compound & symmetry & method & heat of formation [eV per atom] \\
\hline
copper cobalt sulfide & Fd-3m, no. 227 & GGA-PBE & -0.43 \\
Rh$_8$Ni$_{12}$V$_3$B$_6$ & Fm-3m, no. 225 & r²SCAN & -0.38 \\